First-principles data

amorphous SiO2 with 4.1 OH per nm², C atom (in C16H41HfN4; bonded to 2 H, N and C; C-N 1.49 Å, C-C 1.51 Å; one of 3 alike) of reacted Hf(NEt2)4 (turned into C16H41HfN4 (with H from the slab, on O)), coverage 0.34 per nm² by r2SCAN ΔSCF on r2SCAN+rVV10 geometries (remark: not checked against measurements; one small patch, and a learned potential made the glass; the surface is metastable, as it has a lower form; other products may be lower) => core-level C 1s binding-energy shift (relative to C bonded to 2 H, N and C in gaseous Hf(NEt2)4, a mean over 8 such atoms) 0.83 eV, initial-state part of the C 1s shift (relative to C bonded to 2 H, N and C in gaseous Hf(NEt2)4, a mean over 8 such atoms) 1.08 eV, final-state (screening) part of the C 1s shift (relative to C bonded to 2 H, N and C in gaseous Hf(NEt2)4, a mean over 8 such atoms) -0.25 eV